Simulation summary

Task: estimate the r²SCAN+rVV10 result for a C atom (in C2H5; bonded to 2 H and C, and to Ir of the surface) of reacted ZnEt2 (split into C2H5Zn (on Ir) and C2H5 (on Ir)) on Ir(111)-(2×2)-O (θ = 1/4, fcc sites) (coverage 0.98 × 10¹⁴ cm⁻²) (remark: other products may be lower).
Answer: bond length C-H 1.09 Å, bond length C-C 1.51 Å, bond length C-Ir (to the surface) 2.13 Å and height above the adsorbate-free surface's top heavy atom 1.0 Å

Task: estimate the B3LYP-D4/C-PCM with no outer waters result for the aqueous [Fe(H₂O)₆]³⁺ ion (octahedrally coordinated, sextet spin state).
Answer: shortest bond length from Fe to water 2.031 Å and longest bond length from Fe to water 2.036 Å

Task: estimate the PBEsol result for ZrO₂:(Gd,Ta) in the polar Pca2₁ phase, on 12.5% and 12.5% of cation sites respectively (zero stress, one Zr₂₄Gd₄Ta₄O₆₄ SQS supercell, best unconstrained minimum-energy path found for switching 32 f.u.) (remark: not checked against measurements; the saddle is unconfirmed).
Answer: switching barrier 13.8 meV per formula unit

Q: What does ωB97X-D3(BJ) give for gaseous Sc(MeCp)3 (name: tris(methylcyclopentadienyl)scandium)?
A: The zero-point energy is 9.220 eV.

Task: estimate the r²SCAN+rVV10 result for a 5-atom tungsten cluster supported on clean CoSi₂(111) with Si-Co-Si trilayer termination (most stable flat-lying geometry).
Answer: shortest W-W distance within the cluster 2.45 Å, shortest distance to a surface Si atom 2.46 Å, net Bader charge on the cluster 1.34 e, net Hirshfeld spin moment on the cluster 0.0 μB and adhesion energy against the free cluster frozen in this shape (positive if bound) 19.98 eV

Q: What does r²SCAN give for O-vacancy defect in an a-Ga-Zn-O film composition of Ga:Zn = 5:1 (atomic) (174-atom cell, configuration 8, Fermi energy at the conduction band edge, ½O₂ reference) (remark: a learned potential made the glass; not checked against measurements)?
A: The lowest formation energy plus long-range migration barrier (charge +2) is 4.88 eV.

Q: What does r²SCAN+rVV10 give for the reaction Mo(NMe2)4 → Mo(NMe2)3* + NMe2* (Mo(NMe2)4 = tetrakis(dimethylamido)molybdenum) on clean tungsten (110) surface (1.13 nm² supercell) (remark: this method missed its lab check on barriers; a higher saddle may lie on the way; a lower, reacted state exists; other bonds change too; the adsorbed molecule has a nearly broken bond)?
A: The activation barrier (from the adsorbed state) is 0.05 eV.

Q: What does r²SCAN give for polar orthorhombic (Pca21) HfO₂ with Ti on 3.12% of the cation sites (zero stress, one Hf₃₁TiO₆₄ special quasirandom structure (SQS)) (remark: not checked against measurements)?
A: The calculated band gap (counting any defect levels) is 3.38 eV.

Q: What does HSE06 give for oxygen vacancy in TaN(001)/a-Al₂O₃/TaN(001) stack with 4.8 extra O atoms per nm² (distance to the outermost electrode plane 4.1 Å, interface 1, in am-Al₂O₃, coordination 3 Al, sheet density 8.0×10¹³ cm⁻²) (remark: one site in one model; includes a wider rearrangement of the stack; not checked against measurements)?
A: The formation energy at the electrode's Fermi level (against O2 molecules) is 6.65 eV, the scavenging energy to move this site's O into the electrode (negative if favourable) (between the electrode's inner atoms) is 6.17 eV and the energy to move this site's O to the nearer interface (negative if favourable) is 4.28 eV.

Q: What does r²SCAN give for an In atom (bonded to 5 O; to 6 O without the defect; 2.76 Å from the defect) at an O vacancy holding one H (charge +1; as H on metal; the missing O was bonded to 1 In, 1 Ga and 2 Zn; nearest metals Ga at 1.7 Å, Zn at 2.1 Å, Zn at 2.3 Å, In at 2.8 Å and Ga at 3.5 Å) in amorphous 1:3:2 indium-gallium-zinc oxide (remark: such values missed their lab check, which had only other elements; a learned potential made the glass)?
A: The quadrupole coupling C_Q of ¹¹⁵In is 353 MHz and the field-gradient asymmetry η is 0.44.

Task: estimate the r²SCAN result for a Zn atom (neighbours O at 1.93, 1.98 and 2.02 Å; nearest metal Zn at 2.93 Å; 1.89 Å from the defect) with the most spin in its sphere at an O vacancy (charge +1; the missing O was bonded to 4 Zn; nearest metals Zn at 1.9 Å, Zn at 1.9 Å, Zn at 2.7 Å, Zn at 2.7 Å and Zn at 3.4 Å) in amorphous 1:1:4 indium-gallium-zinc oxide (remark: not checked against measurements; a learned potential made the glass; it may ionize in a larger cell; the isotropic part lacks core polarization; this form is never the stable one in HSE06).
Answer: isotropic ⁶⁷Zn hyperfine coupling 383 MHz, principal ⁶⁷Zn hyperfine value (smallest in size) 372 MHz, principal ⁶⁷Zn hyperfine value (middle in size) 373 MHz and principal ⁶⁷Zn hyperfine value (largest in size) 403 MHz

Q: What does transition-state theory on rev-vdW-DF2//r²SCAN+rVV10 (no better than guessing on published processes) give for the initial uptake of tricarbonyl(trimethylenemethane)ruthenium with no inhibitor on bare Ru(0001) versus amorphous SiO2 with 4.1 F per nm² (P_prec = 10 Pa) (remark: this method missed its lab check on sticking probabilities; first steps on ideal surfaces, not a film's selectivity; one patch of a glass that a learned potential made; the slab has a lower form; this approach missed its lab check on selectivity; uptake on Ru(0001) may be too high; uptake on fluorinated SiO2 may be too low)?
A: The log10 of the uptake rate on Ru(0001) over that on fluorinated SiO2 (150 °C) is 22.4, the log10 of the uptake rate on Ru(0001) over that on fluorinated SiO2 (250 °C) is 18.8 and the log10 of the uptake rate on Ru(0001) over that on fluorinated SiO2 (350 °C) is 16.3.